First-principles data

GeBi$_{2}$SeTe$_{3}$ (Imm2) by PBEsol (remark: doubtful: it includes the strain energy of another functional's geometry) → energy of formation -0.1 eV/atom
HgZnTe$_{2}$ (P3m1), on the lattice of CdHgTe2 by LDA → bulk modulus 29 GPa
B$_{5}$N$_{2}$P$_{3}$ (Imm2), +1% biaxial strain in the (010) plane by GFN1-xTB (tight binding) → volume 9 Å³/atom
Nb$_{2}$ScYO$_{8}$ (P2) by PBEsol → hole mass (harmonic mean over directions) 2.286 m_e
KAgCl2 (P-3m1) by r2SCAN → lattice constant a 4.094 Å, lattice constant c 7.043 Å, density 3.538 g/cm³, mean distance to the nearest neighbour 2.882 Å
SnSiO$_{4}$ (P-6m2) by SevenNet-0+D3(BJ) (machine-learned potential) → energy of formation -2.0 eV/atom
AlTi$_{2}$Hf$_{2}$N$_{3}$ (P-3m1), +1.5% biaxial strain in the (0001) plane, other dimensions held by PET-MAD-S 1.6 (machine-learned potential) → energy relative to the unstrained cell 7.635 meV/atom, mean in-plane stress, positive in tension 6.290 GPa
ZrHfO$_{4}$ (I4$_{1}$/a) by PBEsol → energy relative to the Pc structure 36.12 meV/atom
CoCrBr$_{4}$ (Cmmm), at 6 GPa by PBEsol → spin polarisation near the Fermi level 99.57 %, largest spin moment on one atom 2.858 μB
Al$_{5}$Cu$_{2}$NiRh$_{2}$ (C2/m) by SevenNet-0 (machine-learned potential) → energy of formation -0.6 eV/atom
Ga$_{3}$InSc$_{2}$N$_{6}$ (Pm) by PBEsol (remark: doubtful) → hole mass (harmonic mean over directions) 0.823 m_e
glaserite-type K3NaSe2O8 (P-3m1), +3% uniaxial strain along [1-100] by SCAN → mean electron mass 0.56 m_e